Computed values

compound; space group; case; functional; remark; isotropic component of the ¹⁸³W hyperfine interaction [MHz]
HfZrO₄; Pc; pair made of W replacing Hf and Al replacing Hf (WHf–AlHf), polar orthorhombic phase, Hf and Zr in alternate (001) planes, charge -2, spin 3/2, about C1 symmetry, nucleus: W with 6 O at 2.07 to 2.17 Å, part of the defect and with the most spin; PBEsol on HSE06 geometries; "transition-metal guests' couplings missed their lab check; much of the isotropic part may be the PAW potential's error; the PAW potential made test molecules' isotropic parts too large; the orbital term is left out, and may be large; the isotropic part lacks core polarization"; -72.6